When V2Ru2Co3Pt (space group Fmmm) is calculated with hybrid DFT (HSE06), the density of states within about 0.4 eV of the Fermi level is 0.428 states/eV per atom and the highest zone-centre vibration of the computed cell is 311.5 cm⁻¹.
When SnSiSe3 (space group P21/c) is calculated with rVV10, the mean electron mass is 0.44 m_e.
When ScIn2GaN4 (space group R3m) is calculated with DFT (PBEsol), the volume is 11.4 Å³/atom.
When α-BaZrP2O8 is calculated with hybrid DFT (HSE06), the computed smallest direct gap is 6.252 eV.
We ran DFT (PBEsol) on LiNiH3 (space group Pm-3m) and found that its lowest optical phonon at the zone centre (negative if imaginary) is 232.5 cm⁻¹.
We ran r2SCAN+D3(BJ) on BaTl2Se4 (space group Cccm) and found that its computed band gap is 1.31 eV.
When Ti2VSi3 (space group Amm2) (+1.6% biaxial strain in the (100) plane, other dimensions held) is calculated with DFT (r2SCAN) (remark: without LO-TO splitting), the top optical phonon is 397 cm-1.
We ran hybrid DFT (HSE06) on LuO2 (space group P-1) and found that its density of states within about 0.2 eV of the Fermi level is 0.159 states/eV per atom.
We ran hybrid DFT (HSE06) on HfP2 (space group P4/nmm) and found that its density of states within about 0.2 eV of the Fermi level is 0.291 states/eV per atom.
We ran DFT (r2SCAN) on Pd2CuSn (space group I4/mmm) (-4.5% biaxial strain in the (010) plane) and found that its volume is 15.1 Å³/atom.
We ran DFT (r2SCAN) on Sn6Si3Ge (space group R3m) (at 4.5 GPa) and found that its lattice constant a is 4.247 Å, its lattice constant c is 52.13 Å, its density is 5.318 g/cm³, its mean distance to the nearest neighbour is 2.536 Å, its shortest distance from Si to its first shell of neighbours is 2.360 Å and its longest distance from Si to its first shell of neighbours is 2.582 Å.
When ZrRhNiZn (space group F-43m) is calculated with hybrid DFT (HSE06), the density of states within about 0.2 eV of the Fermi level is 0.567 states/eV per atom and the mean Fermi velocity is 4.992 10⁵ m/s.
We ran DFT-LDA on Nb2VMn (space group Fm-3m) and found that its lowest optical phonon at the zone centre (negative if imaginary) is 230.4 cm⁻¹.
We ran WC on Zn2STe (space group P3m1) (+3% uniaxial strain parallel to [0001]) (remark: doubtful: the gap is so narrow that the bands may be crossed or inverted) and found that its computed band gap is 0.05 eV. In experiments on unstrained ZnS0.5Te0.5 (alloy), the band gap is 2.36 eV.
When Cu2Al2SeSTe2 (space group C2) is calculated with DFT (r2SCAN), the mean electron mass is 0.21 m_e.
We ran hybrid DFT (HSE06) on YCrF6 (space group R-3) (ε_biax = -4.5% in the (0001) plane, all other strains zero) and found that its computed band gap is 5.82 eV.